First-principles data

reduced-density amorphous InGaZnO4 (ρ = 5.53 g cm⁻³), O atom (bonded to 2 Ga and 1 Zn; 3.30 Å from the defect) at interstitial H (charge -1; as a hydroxyl; nearest metals Ga at 2.6 Å, Ga at 2.7 Å, Zn at 2.8 Å, In at 2.9 Å and In at 3.0 Å)
functional: r2SCAN
remark: such values missed their lab check; a learned potential made the glass; metals trap two of the electrons, and in HSE06 such forms are almost never as stable as charge +1; includes a lasting rearrangement of the glass
¹⁷O C_Q: 5.28 MHz
quadrupole asymmetry parameter η: 0.40

hydroxyl-covered monoclinic HfO2(-111) with OH densities of 2.3 nm⁻² (terminal) and 2.3 nm⁻² (bridging), C atom (in C4H10Al; bonded to 2 H, C and Al; C-C 1.53 Å, C-Al 2.01 Å) of the adsorbed product of the step O-H* + AlEt3 → O-AlEt2* + C2H6, adsorption density 0.76 nm⁻²
functional: HSE06 ΔSCF on r2SCAN+rVV10 geometries
remark: not checked against measurements; the product may have lower forms
C 1s BE shift from C bound to 2 H, C and Al in gas-phase TEAl: -0.76 eV